First-principles data

1. α-aluminum(III) oxide, Ru_Al, overall spin moment 2 μB when the defect charge is +1, 1 μB when it is 0: r2SCAN + one-dimensional multiphonon theory with HSE06 coupling (remark: from an extrapolated curve; depends on where the coupling is taken; such values missed their lab check badly, and real capture can be far faster) σ_p (direct multiphonon, 300 K, q = 0) 7.4e-19 cm²
2. wurtzite gallium mononitride, Mo_i, M_tot = 0 μ_B at q = +4, M_tot = 1 μ_B at q = +3, metastable state at q = +3: HSE06 + one-dimensional multiphonon theory (remark: from an extrapolated curve; other routes probably dominate; such values missed their lab check badly, and real capture can be far faster) direct NMP electron capture cross section, 300 K, charge state +4 1.5e-18 cm², direct NMP electron capture cross section, 150 K, charge state +4 2.7e-19 cm², direct NMP electron capture cross section, 450 K, charge state +4 7.3e-18 cm², electron capture coefficient C_n at 300 K by direct multiphonon capture, initial charge state +4 4e-11 cm³/s, apparent activation energy for thermally activated electron capture, from σ_n(T) near 300 K, capture at charge +4 0.09 eV
3. monoclinic gallium sesquioxide, Ga_i, overall spin moment 1 μB when the defect charge is +2, 0 μB when it is +1: r2SCAN + one-dimensional multiphonon theory with HSE06 coupling (remark: one charge is never the lowest (negative U); from an extrapolated curve; near or past the s-wave limit, so it only shows fast capture; such values missed their lab check badly, and real capture can be far faster) direct NMP electron capture cross section, 300 K, charge state +2 1.9e-12 cm²
4. monoclinic hafnium(IV) oxide in P21/c, Re_Hf, M_tot = 1 μ_B at q = -2, M_tot = 0 μ_B at q = -3, metastable state at q = -2: DD-r2SCAN + one-dimensional multiphonon theory with HSE06 coupling (remark: one charge is never the lowest (negative U); such values missed their lab check badly, and real capture can be far faster) direct NMP electron capture cross section, 300 K, charge state -2 1.2e-18 cm²
5. wurtzite zinc monoxide in P63mc, Vac_Zn, overall spin moment 2 μB when the defect charge is 0, 1 μB when it is -1: HISS + one-dimensional multiphonon theory with HSE06 coupling (remark: from an extrapolated curve; near or past the s-wave limit, so it only shows fast capture; such values missed their lab check badly, and real capture can be far faster) σ_p (direct multiphonon, 300 K, q = -1) 2.1e-13 cm²
6. β-trisilicon tetranitride, S_N, 3-fold Si-coordinated N site, mean distance 1.74 Å, total magnetic moment 0 μB for q = -1 and 1 μB for q = -2, metastable configuration for q = -1: DD-r2SCAN + one-dimensional multiphonon theory with HSE06 coupling (remark: it has rearranged away from the named sites; one charge is never the lowest (negative U); from an extrapolated curve; such values missed their lab check badly, and real capture can be far faster) direct NMP electron capture cross section, 300 K, charge state -1 1.5e-18 cm²
7. indium gallium zinc oxide in P2/m, N_O, ordered cations, at the O site with nearest neighbours 2 Ga + 2 Zn (d_avg = 1.99 Å), spin moment 2 μB in the +3 charge state and 1 μB in the +2 charge state: HISS + one-dimensional multiphonon theory with HSE06 coupling (remark: one charge is never the lowest (negative U); the spin is unsure; an unsure charge correction; the repulsion is overstated; such values missed their lab check badly, and real capture can be far faster) σ_p (direct multiphonon, 300 K, q = +2) 9.2e-22 cm²
8. monoclinic zirconium(IV) oxide, Os_Zr, M_tot = 1 μ_B at q = -3, M_tot = 0 μ_B at q = -4, metastable state at q = -4: DD-r2SCAN + one-dimensional multiphonon theory with HSE06 coupling (remark: one charge is never the lowest (negative U); it has rearranged away from the named sites; the repulsion is overstated; such values missed their lab check badly, and real capture can be far faster) direct NMP electron capture cross section, 300 K, charge state -3 5.2e-21 cm²
9. diamond cubic Si in Fd-3m, Au on Si's site next to interstitial F, net spin 1 μB at charge +1 and 2 μB at charge 0: DD-r2SCAN + one-dimensional multiphonon theory with HSE06 coupling (remark: it has rearranged away from the named sites; the spin is unsure; from an extrapolated curve; other routes probably dominate; such values missed their lab check badly, and real capture can be far faster) σ_p (direct multiphonon, 300 K, q = 0) 2.8e-16 cm²
10. 4H-carborundum, Si_i, overall spin moment 1 μB when the defect charge is +1, 0 μB when it is 0: r2SCAN + one-dimensional multiphonon theory with HSE06 coupling (remark: a lower state was found; one charge is never the lowest (negative U); other routes probably dominate; such values missed their lab check badly, and real capture can be far faster) direct NMP electron capture cross section, 300 K, charge state +1 4.2e-17 cm²
11. wurtzite aluminium nitride, B_Al, overall spin moment 1 μB when the defect charge is +1, 0 μB when it is 0: HSE06 + one-dimensional multiphonon theory (remark: from an extrapolated curve; such values missed their lab check badly, and real capture can be far faster) σ_p (direct multiphonon, 300 K, q = 0) 1.8e-19 cm², σ_p (direct multiphonon, 150 K, q = 0) 3.1e-22 cm², σ_p (direct multiphonon, 450 K, q = 0) 3.6e-18 cm², direct multiphonon rate coefficient for hole capture at T = 300 K into the defect with initial charge q = 0 1.7e-12 cm³/s, thermal activation energy of σ_p near 300 K, hole capture by the defect in charge state 0 0.22 eV
12. HfZrO4 in Pc, Ga on Hf's site, net spin 2 μB at charge +1 and 1 μB at charge 0, in a metastable form at charge +1: DD-r2SCAN + one-dimensional multiphonon theory with HSE06 coupling (remark: the same atoms are lower as another defect; the host also self-traps holes; from an extrapolated curve; near or past the s-wave limit, so it only shows fast capture; such values missed their lab check badly, and real capture can be far faster) σ_p (direct multiphonon, 300 K, q = 0) 2.8e-14 cm²
13. diamond-cubic germanium, Vac_Ge-F_i, overall spin moment 1 μB when the defect charge is 0, 2 μB when it is -1: r2SCAN + one-dimensional multiphonon theory with HSE06 coupling (remark: the spin is unsure; depends on the cell's size; from an extrapolated curve; other routes probably dominate; such values missed their lab check badly, and real capture can be far faster) direct NMP electron capture cross section, 300 K, charge state 0 3.6e-17 cm²
14. zinc-blende SiGe in F-43m, B on Ge's site next to a vacancy of Si, an ordered alloy, net spin 2 μB at charge -1 and 1 μB at charge -2: HISS + one-dimensional multiphonon theory with HSE06 coupling (remark: the spin is unsure; the pair isn't bound at some charges; from an extrapolated curve; such values missed their lab check badly, and real capture can be far faster) direct NMP electron capture cross section, 300 K, charge state -1 1.4e-16 cm²
15. alpha-quartz silicon(IV) oxide in P3221, Vac_Si, M_tot = 0 μ_B at q = 0, M_tot = 1 μ_B at q = -1, metastable state at q = -1: HISS + one-dimensional multiphonon theory with HSE06 coupling (remark: a lower electronic state was found; one charge is never the lowest (negative U); one vibration describes it poorly; from an extrapolated curve; such values missed their lab check badly, and real capture can be far faster) direct NMP electron capture cross section, 300 K, charge state 0 3.8e-15 cm²